DFT results

Formula  System  Theory  Remark  log10 of the probability of reaction per impinging gas molecule at 300 °C, provided the layer does not block it
the reaction HCOOH* → CHOH* + O* on Ru(0001) precovered with 2.5 acac per nm²  1.59 nm² cell, acac: acetylacetonate  harmonic transition-state theory on optB88-vdW//rev-vdW-DF2  the same calculation in rev-vdW-DF2 missed its lab check on clean surfaces' barriers; any barrier to entering the layer is left out  -4.9